Calculations on a-In2O3:H_i with DFT-r2SCAN (remark: a learned potential made the glass; not checked against measurements) yield a standard deviation over sites of the lowest single-hop barrier for proton transfer to another O, charge +1 of 0.21 eV.
With HSE06 (relaxed in HSE06), we obtain for V_O containing one H in amorphous In_1Ga_1Zn_2O_x (remark: a learned potential made the glass; not checked against measurements) a σ_sites of the minimum single-hop barrier for H moving from a metal to a hydroxyl, q = +1 of 0.32 eV and a standard deviation over sites of the lowest single-hop migration barrier for H moving between metal atoms, charge state +1 of 0.74 eV.
Calculations on an O vacancy binding two H atoms in amorphous In-Ga-O (In:Ga = 3:1) with HISS (remark: a learned potential made the glass; not checked against measurements; in r2SCAN it would probably ionise first at some sites) yield a standard deviation over sites of the lowest single-hop migration barrier for H moving between metal atoms, charge state 0 of 0.30 eV.
Calculations on interstitial H in amorphous In-Zn oxide (In:Zn = 1:1) with HISS (remark: a learned potential made the glass; not checked against measurements; in r2SCAN it would probably ionise first at some sites; a larger cell would probably lower r2SCAN's barrier at some sites) yield a standard deviation over sites of the lowest single-hop migration barrier for H moving between metal atoms, charge state -1 of 0.46 eV.
Calculations on interstitial H in amorphous In-Ga-Zn oxide (In:Ga:Zn = 2:1:3) with DFT-r2SCAN (remark: a learned potential made the glass; not checked against measurements; in r2SCAN it would probably ionise first at some sites) yield a standard deviation over sites of the lowest single-hop migration barrier for H moving between metal atoms, charge state -1 of 0.27 eV.
With HISS, we obtain for an O vacancy holding two H in amorphous InGaZnO4 (remark: a learned potential made the glass; not checked against measurements; a larger cell would probably lower r2SCAN's barrier at some sites) a site-to-site standard deviation of the minimum single-hop activation energy for 2 M–H → H2 (q = 0) of 0.19 eV.
Calculations on an O vacancy in amorphous In-Ga-Zn oxide (In:Ga:Zn = 5:1:3) with HSE06 (relaxed in HSE06) (remark: a learned potential made the glass; not checked against measurements) yield an inter-site standard deviation of the lowest single-step vacancy migration energy, charge +2 of 0.35 eV.
With DD-PBE0, we obtain for an O vacancy holding two H in amorphous In-Ga-Zn oxide (In:Ga:Zn = 4:2:3) (remark: a learned potential made the glass; not checked against measurements; in r2SCAN it would probably ionise first at some sites; a larger cell would probably lower r2SCAN's barrier at most sites) a site-to-site standard deviation of the minimum single-hop activation energy for 2 M–H → H2 (q = 0) of 0.32 eV.
Calculations on hydrogen interstitial (H_i) in a-In-Ga-Zn-O with In:Ga:Zn = 2:2:1 with HISS (remark: a learned potential made the glass; not checked against measurements; in r2SCAN it would probably ionise first at some sites) yield a standard deviation over sites of the lowest single-hop migration barrier for H moving between metal atoms, charge state -1 of 0.36 eV.
Calculations on an O vacancy holding two H in amorphous In-Ga-Zn oxide (In:Ga:Zn = 3:1:2) with HSE06 (relaxed in HSE06) (remark: a learned potential made the glass; not checked against measurements; in r2SCAN it would probably ionise first at some sites) yield a standard deviation over sites of the lowest single-hop migration barrier for H moving between metal atoms, charge state 0 of 0.28 eV.
Calculations on interstitial hydrogen in amorphous indium gallium oxide (In:Ga = 2:1) with DFT-r2SCAN (remark: a learned potential made the glass; not checked against measurements) yield a standard deviation over sites of the lowest single-hop barrier for proton transfer to another O, charge +1 of 0.26 eV.
Calculations on an O vacancy holding one H in amorphous In-Zn oxide (In:Zn = 2:1) with DD-PBE0 (remark: a learned potential made the glass; not checked against measurements; in r2SCAN it would probably ionise first at some sites) yield a σ_sites of the minimum single-hop barrier for H moving from a metal to a hydroxyl, q = +1 of 0.36 eV and a standard deviation over sites of the lowest single-hop migration barrier for H moving between metal atoms, charge state +1 of 0.44 eV.
Calculations on an O vacancy holding two H in amorphous In-Ga-Zn oxide (In:Ga:Zn = 2:1:2) with HISS (remark: a learned potential made the glass; not checked against measurements) yield a standard deviation over sites of the lowest single-hop migration barrier for H moving between metal atoms, charge state 0 of 0.14 eV.
With DFT-HSE06, we obtain for interstitial H in amorphous In-Ga-Zn oxide (In:Ga:Zn = 1:2:1) (remark: a learned potential made the glass; not checked against measurements; only 14 of 32 sites gave a value; in r2SCAN it would probably ionise first at some sites; a larger cell would probably lower r2SCAN's barrier at some sites) a σ_sites of the minimum single-hop barrier for H moving from a metal to a hydroxyl, q = -1 of 0.34 eV.
With DFT-HSE06, we obtain for hydrogen interstitial (H_i) in a-In-Ga-Zn-O with In:Ga:Zn = 1:4:1 (remark: a learned potential made the glass; not checked against measurements; in r2SCAN it would probably ionise first at some sites; a larger cell would probably lower r2SCAN's barrier at some sites) a σ_sites of the minimum single-hop barrier for H moving from a metal to a hydroxyl, q = -1 of 0.42 eV.
With DFT-HSE06, we obtain for an O vacancy holding two H in amorphous In-Zn oxide (In:Zn = 1:5) (remark: a learned potential made the glass; not checked against measurements; in r2SCAN it would probably ionise first at some sites; a larger cell would probably lower r2SCAN's barrier at most sites) a site-to-site standard deviation of the minimum single-hop activation energy for 2 M–H → H2 (q = 0) of 0.25 eV.
Calculations on an O vacancy holding two H in amorphous In-Ga oxide (In:Ga = 1:2) with HSE06 (relaxed in HSE06) (remark: a learned potential made the glass; not checked against measurements; a larger cell would probably lower r2SCAN's barrier at some sites) yield a site-to-site standard deviation of the minimum single-hop activation energy for 2 M–H → H2 (q = 0) of 0.57 eV and a std. dev. over sites of the min. single-hop barrier height, 2 H on metals → H on metal + OH, q = 0 of 0.68 eV.
Calculations on a single H substituting for one O in amorphous In–Zn oxide of composition In:Zn = 5:1 with HISS (remark: a learned potential made the glass; not checked against measurements; in r2SCAN it would probably ionise first at some sites) yield a σ_sites of the minimum single-hop barrier for H moving from a metal to a hydroxyl, q = +1 of 0.43 eV.
With DFT-HSE06, we obtain for an O vacancy binding two H atoms in amorphous Ga-Zn-O (Ga:Zn = 1:5) (remark: a learned potential made the glass; not checked against measurements) a standard deviation over sites of the lowest single-hop migration barrier for H moving between metal atoms, charge state 0 of 0.43 eV, a std. dev. over sites of the min. single-hop barrier height, 2 H on metals → H on metal + OH, q = 0 of 0.43 eV and a site-to-site standard deviation of the minimum single-hop activation energy for 2 M–H → H2 (q = 0) of 0.45 eV.
With DD-PBE0, we obtain for an O vacancy binding two H atoms in amorphous Ga-Zn-O (Ga:Zn = 1:2) (remark: a learned potential made the glass; not checked against measurements) a standard deviation over sites of the lowest single-hop migration barrier for H moving between metal atoms, charge state 0 of 0.33 eV, a std. dev. over sites of the min. single-hop barrier height, 2 H on metals → H on metal + OH, q = 0 of 0.34 eV and a site-to-site standard deviation of the minimum single-hop activation energy for 2 M–H → H2 (q = 0) of 0.45 eV.
With HISS, we obtain for hydrogen interstitial (H_i) in a-In-Ga-Zn-O with In:Ga:Zn = 2:3:1 (remark: a learned potential made the glass; not checked against measurements) a standard deviation over sites of the lowest single-hop barrier for proton transfer to another O, charge +1 of 0.32 eV.
With HSE06 (relaxed in HSE06), we obtain for hydrogen interstitial (H_i) in a-In-Ga-Zn-O with In:Ga:Zn = 3:2:1 (remark: a learned potential made the glass; not checked against measurements; in r2SCAN it would probably ionise first at some sites) a standard deviation over sites of the lowest single-hop migration barrier for H moving between metal atoms, charge state -1 of 0.39 eV.
With DFT-r2SCAN, we obtain for V_O in amorphous In-Ga-O (In:Ga = 1:5 at. ratio) (remark: a learned potential made the glass; not checked against measurements) an inter-site standard deviation of the lowest single-step vacancy migration energy, charge +2 of 0.39 eV.
With DD-PBE0, we obtain for V_O in amorphous In-Zn-O (In:Zn = 1:3 at. ratio) (remark: a learned potential made the glass; not checked against measurements) an inter-site standard deviation of the lowest single-step vacancy migration energy, charge +2 of 0.38 eV.
Calculations on interstitial H in amorphous Ga2O3 with HSE06 (relaxed in HSE06) (remark: a learned potential made the glass; not checked against measurements; in r2SCAN it would probably ionise first at some sites) yield a standard deviation over sites of the lowest single-hop migration barrier for H moving between metal atoms, charge state -1 of 0.46 eV.
Calculations on an O vacancy with two H inside, in amorphous InGaZnO (cation ratio In:Ga:Zn = 10:1:1) with HSE06 (relaxed in HSE06) (remark: a learned potential made the glass; not checked against measurements; in r2SCAN it would probably ionise first at some sites; a larger cell would probably lower r2SCAN's barrier at most sites) yield a std. dev. over sites of the min. single-hop barrier height, 2 H on metals → H on metal + OH, q = 0 of 0.53 eV.
Calculations on oxygen vacancy in amorphous In–Ga–Zn–O (In:Ga:Zn = 2:1:1) with DFT-r2SCAN (remark: a learned potential made the glass; not checked against measurements) yield an inter-site standard deviation of the lowest single-step vacancy migration energy, charge +2 of 0.27 eV.
With HSE06 (relaxed in HSE06), we obtain for interstitial hydrogen in amorphous indium gallium oxide (In:Ga = 1:1) (remark: a learned potential made the glass; not checked against measurements; only 9 of 32 sites gave a value; in r2SCAN it would probably ionise first at some sites; a larger cell would probably lower r2SCAN's barrier at some sites) a σ_sites of the minimum single-hop barrier for H moving from a metal to a hydroxyl, q = -1 of 0.43 eV.
With HSE06 (relaxed in HSE06), we obtain for an O vacancy with two H inside, in amorphous InGaZnO (cation ratio In:Ga:Zn = 1:3:6) (remark: a learned potential made the glass; not checked against measurements; a larger cell would probably lower r2SCAN's barrier at some sites) a site-to-site standard deviation of the minimum single-hop activation energy for 2 M–H → H2 (q = 0) of 0.48 eV.
With DD-PBE0, we obtain for oxygen vacancy in amorphous In–Ga–Zn–O (In:Ga:Zn = 5:1:6) (remark: a learned potential made the glass; not checked against measurements; only 10 of 28 sites gave a value; in r2SCAN it would probably ionise first at most sites; a larger cell would probably lower r2SCAN's barrier at most sites) an inter-site standard deviation of the lowest single-step vacancy migration energy, charge 0 of 0.79 eV.
Calculations on interstitial hydrogen in amorphous indium zinc oxide (In:Zn = 1:2) with DFT-HSE06 (remark: a learned potential made the glass; not checked against measurements; only 5 of 28 sites gave a value; in r2SCAN it would probably ionise first at some sites; a larger cell would probably lower r2SCAN's barrier at most sites) yield a σ_sites of the minimum single-hop barrier for H moving from a metal to a hydroxyl, q = -1 of 0.14 eV.